We ran PBE0-D3(BJ) on the gas-phase reaction Ti(MeCp)(OMe)3 → Ti(MeCp)(OMe)2 + OMe and found that its Ti-L bond length in the reactant (L = leaving ligand, bound through O) is 1.834 angstrom, its sum of Wiberg-Mayer bond orders to the leaving ligand is 0.89, its relaxed stretching force constant of the bond being broken is 306 N/m, its Bader charge of the leaving ligand in the reactant is -0.59 e and its electronic bond dissociation energy without fragment relaxation is 402 kJ mol⁻¹.
We ran PBE0-D3(BJ) on the gas-phase reaction Ti(C5Me5)(OMe)3 → Ti(C5Me5)(OMe)2 + OMe and found that its Ti-L bond length in the reactant (L = leaving ligand, bound through O) is 1.844 angstrom, its sum of Wiberg-Mayer bond orders to the leaving ligand is 0.87, its relaxed stretching force constant of the bond being broken is 297 N/m, its Bader charge of the leaving ligand in the reactant is -0.60 e and its electronic bond dissociation energy without fragment relaxation is 410 kJ mol⁻¹.
We ran PBE0-D3(BJ) on the gas-phase reaction Ti(NMe2)3(OiPr) → Ti(NMe2)3 + OiPr and found that its Ti-L bond length in the reactant (L = leaving ligand, bound through O) is 1.805 angstrom, its sum of Wiberg-Mayer bond orders to the leaving ligand is 0.92, its relaxed stretching force constant of the bond being broken is 329 N/m, its Bader charge of the leaving ligand in the reactant is -0.62 e and its electronic bond dissociation energy without fragment relaxation is 478 kJ mol⁻¹.
When the gas-phase reaction Ti(OEt)4 → Ti(OEt)3 + OEt is calculated with PBE0-D3(BJ), the Ti-L bond length in the reactant (L = leaving ligand, bound through O) is 1.797 angstrom, the sum of Wiberg-Mayer bond orders to the leaving ligand is 0.96, the relaxed stretching force constant of the bond being broken is 332 N/m, the Bader charge of the leaving ligand in the reactant is -0.58 e and the electronic bond dissociation energy without fragment relaxation is 443 kJ mol⁻¹.
We ran PBE0-D3(BJ) on the gas-phase reaction Ti(NMe2)3(OCH2CF3) → Ti(NMe2)3 + OCH2CF3 and found that its Ti-L bond length in the reactant (L = leaving ligand, bound through O) is 1.841 angstrom, its sum of Wiberg-Mayer bond orders to the leaving ligand is 0.78, its relaxed stretching force constant of the bond being broken is 275 N/m, its Bader charge of the leaving ligand in the reactant is -0.69 e and its electronic bond dissociation energy without fragment relaxation is 487 kJ mol⁻¹.
We ran PBE0-D3(BJ) on the gas-phase reaction Ti(OSiMe3)4 → Ti(OSiMe3)3 + OSiMe3 and found that its Ti-L bond length in the reactant (L = leaving ligand, bound through O) is 1.796 angstrom, its sum of Wiberg-Mayer bond orders to the leaving ligand is 0.95, its relaxed stretching force constant of the bond being broken is 368 N/m, its Bader charge of the leaving ligand in the reactant is -0.59 e and its electronic bond dissociation energy without fragment relaxation is 521 kJ mol⁻¹.
We ran PBE0-D3(BJ) on the gas-phase reaction TiCl3(OiPr) → TiCl3 + OiPr and found that its Ti-L bond length in the reactant (L = leaving ligand, bound through O) is 1.715 angstrom, its sum of Wiberg-Mayer bond orders to the leaving ligand is 1.25, its relaxed stretching force constant of the bond being broken is 495 N/m, its Bader charge of the leaving ligand in the reactant is -0.42 e and its electronic bond dissociation energy without fragment relaxation is 431 kJ mol⁻¹.
When the gas-phase reaction Ti(NMe2)(OH)3 → Ti(NMe2)(OH)2 + OH is calculated with PBE0-D3(BJ), the Ti-L bond length in the reactant (L = leaving ligand, bound through O) is 1.816 angstrom, the sum of Wiberg-Mayer bond orders to the leaving ligand is 0.95, the relaxed stretching force constant of the bond being broken is 335 N/m, the Bader charge of the leaving ligand in the reactant is -0.61 e and the electronic bond dissociation energy without fragment relaxation is 487 kJ mol⁻¹.
We ran PBE0-D3(BJ) on the gas-phase reaction TiCp(OtBu)3 → TiCp(OtBu)2 + OtBu and found that its Ti-L bond length in the reactant (L = leaving ligand, bound through O) is 1.813 angstrom, its sum of Wiberg-Mayer bond orders to the leaving ligand is 0.94, its relaxed stretching force constant of the bond being broken is 287 N/m, its Bader charge of the leaving ligand in the reactant is -0.59 e and its electronic bond dissociation energy without fragment relaxation is 406 kJ mol⁻¹.